Formula & Symmetry & Functional & Heat of formation [eV/atom] \\
\hline
orthorhombic intermetallic Ca$_5$YPd$_6$ & Cmmm & r2SCAN meta-GGA & -0.71 \\
tetragonal K$_2$TlZn$_2$F$_7$ (potassium thallium zinc fluoride) & I4/mmm & r2SCAN meta-GGA & -2.65 \\
trigonal LiInThCl$_6$ (lithium indium thorium chloride) & P$\bar{3}$1c & r2SCAN+rVV10 & -2.08 \\
LuCuSi & P63/mmc & r2SCAN meta-GGA & -0.69 \\
Pb₂ThF₈ & C2/m & r2SCAN+rVV10 & -3.46 \\
La6SbP4 & Cmcm & r2SCAN+rVV10 & -1.64 \\
triclinic RbKMnS$_3$ (rubidium potassium manganese sulfide) & P$\bar{1}$ & r2SCAN+rVV10 & -1.10 \\
tetragonal K$_2$NiBr$_2$Cl$_4$ & I4/mmm & r2SCAN+U+rVV10 & -1.21 \\
triclinic NiSnOS & P$\bar{1}$ & r2SCAN meta-GGA & -0.73 \\
RhGeO4 & I41md & r2SCAN meta-GGA & -1.36 \\
tetragonal intermetallic NbWPd & P4/nmm & r2SCAN meta-GGA & -0.19 \\
orthorhombic Sr$_3$CoNbO$_7$ (strontium cobalt niobium oxide) & Aea2 & r2SCAN+U & -2.83 \\
Zr4ZnSn & P4/mcc & r2SCAN meta-GGA & -0.33 \\
monoclinic Am$_2$Br$_5$ (americium bromide) & P2$_1$/m & r2SCAN+rVV10 & -1.99 \\
triclinic intermetallic MoGaAl & P$\bar{1}$ & r2SCAN meta-GGA & -0.17 \\
trigonal TlPbCeBr$_6$ (thallium lead cerium bromide) & P$\bar{3}$1c & r2SCAN+U & -1.56 \\